Simulation summary

formula; symmetry; method; resistivity times mean free path, along the worst axis [10⁻¹⁶ Ω m²]; mean plasma frequency within the layers [eV]
hexagonal S1 Se1 Ta1; P63mc, #186; r2SCAN+D4; 123.5; 2.45